crystal & space group & case & functional & remark & result \\
\hline
TaC & Fm-3m, #225 & unsupported nanowire of diameter 0.42 nm with its axis along [110], made, 4 atoms per unit cell, composition Ta2C2 & DFT (r2SCAN) & magnetic here, unlike the bulk, perhaps spuriously & highest atom-resolved magnetic moment 0.45 μB; algebraically smallest magnetic moment on any atom (largest moment defined as positive) -0.05 μB; net total of the atom-resolved magnetic moments (4-atom cell) 0.80 μB \\
4H-SiC & - & pair made of a magnesium-on-silicon substitution and a titanium-on-silicon substitution, 4H polytype, charge -1, spin 1/2, on the quasi-cubic site of Si and the quasi-cubic site of Si, about C1 symmetry, nucleus: Si with 4 C at 1.85 to 1.88 Å, 1.85 Å from the atom with the most spin & PBEsol on HSE06 geometries & the isotropic part lacks core polarization & ²⁹Si a_iso 17.5 MHz; b(²⁹Si) (A∥ = a + 2b) 0.37 MHz \\
normal spinel MgAl2O4 & - & antimony-on-magnesium substitution & DFT (r2SCAN) & - & shortest Sb–O bond length, q = +3 1.88 Å; off-center displacement of Sb (charge state +3) 0.00 Å; shortest Sb–O bond length, q = +2 1.97 Å; off-center displacement of Sb (charge state +2) 0.00 Å; shortest Sb–O bond length, q = -1 2.10 Å; off-center displacement of Sb (charge state -1) 0.47 Å \\
C & Fd-3m, #227 & nitrogen interstitial at the Lomer edge dislocation, Burgers vector 1/2⟨110⟩, line along ⟨110⟩, glide plane (001), core structure: 5/7 ring, one defect per 10.1 Å of line & HSE06 on r2SCAN geometries & the same calculation in r2SCAN missed its lab check in Si; the crystal between the cell's cores is strongly sheared & Eb to the dislocation (Eb > 0 attractive), EF at midgap, q_core = -1, q_bulk = 0 7.25 eV; segregation energy to the dislocation for charge state 0, sign chosen so that positive means attraction 6.75 eV; segregation energy to the dislocation for charge state -1, sign chosen so that positive means attraction 8.61 eV \\
dissociation of adsorbed Si3H8 into SiH3SiHSiH3* and H* on the Ru/Si-terminated (110) surface of CsCl-type RuSi at a Cl precoverage of 7.2 nm⁻² & - & periodic surface cell of 0.97 square nanometres & r2SCAN+rVV10//rev-vdW-DF2 & the same calculation in rev-vdW-DF2 missed its lab check on clean surfaces' barriers; the barrier may be too high, as the path starts above the reactants' lowest state; the surface itself rearranges; any barrier to entering the layer is left out & transition-state energy referenced to the vapor-phase reactant -1.16 eV \\
CH adsorbates on θ-CuAl2(101) with Al/Cu termination & - & periodic surface cell of 1.41 square nanometres & rev-vdW-DF2 & the surface itself rearranges; may be far too high, as forms that rebuild the surface were set aside & Φ(θ = 8.5 nm⁻²) 4.11 eV; mean atoms-in-molecules (Bader) net charge per adsorbate at 8.5 per square nanometre -1.92 e; Φ(θ = 9.2 nm⁻²) 3.94 eV; mean atoms-in-molecules (Bader) net charge per adsorbate at 9.2 per square nanometre -1.90 e \\
bare (111)-oriented palladium surface & - & Si atom (in ClSi; bonded to Cl, and to 3 Pd of the surface) of reacted Si2Cl6 (split into Cl3Si (on Pd), 2 × Cl (on Pd) and ClSi (on Pd)), adsorption density 0.95 nm⁻² & r2SCAN ΔSCF on r2SCAN+rVV10 geometries & its lab check passed, but had no case like this; other products may be lower & Si 2p3/2 core-level binding energy relative to EF (calibrated against one experimental peak) 100.00 eV \\
Si(111), with one F on each top Si atom, after adsorbing 6.9 F per nm² & - & 1.15 nm² cell & HSE06//r2SCAN+rVV10 & a rebuilt layer, which a real surface needn't reach; r2SCAN+rVV10 missed its lab check on level shifts & VBM of the upper half of the slab vs. vacuum -7.32 eV; LUMO level of the upper half of the slab relative to vacuum -5.39 eV \\